Relaxed structures from a DFT study of the gas-phase protolysis Ti(OH)2I2 + H2O → Ti(OH)3I + HI

They can include metastable forms and fragments. Learned potentials proposed many of the starting structures.

A free molecule (2 H, 2 I, 2 O and 1 Ti atoms, singlet), relaxed in ωB97X-D3(BJ):
7
pbc="F F F"
Ti -0.095 -0.006 -0.048
I -0.507 -0.225 -2.544
I -2.366 0.053 1.085
O 0.801 1.473 0.296
H 0.618 2.403 0.12
O 0.85 -1.373 0.541
H 0.7 -2.325 0.55

A free molecule (3 H, 1 I, 3 O and 1 Ti atoms, singlet), relaxed in ωB97X-D3(BJ):
8
pbc="F F F"
Ti -0.09 -0.16 -0.124
I -1.135 -2.024 -1.564
O 0.603 1.07 -1.206
H 1.493 1.256 -1.52
O 1.18 -0.877 0.893
H 1.216 -1.171 1.809
O -1.365 0.555 0.89
H -1.901 1.351 0.821

The reactants' complex (4 H, 2 I, 3 O and 1 Ti atoms, singlet), relaxed in ωB97X-D3(BJ):
10
pbc="F F F"
Ti -0.238 0.255 0.061
I -0.323 0.105 -2.559
I -1.083 -1.647 1.664
O 1.001 1.332 0.73
H 0.803 2.216 1.063
O -1.685 1.241 0.214
H -2.629 1.199 0.036
O 1.415 -1.219 -0.251
H 1.237 -2.041 0.233
H 1.501 -1.442 -1.191
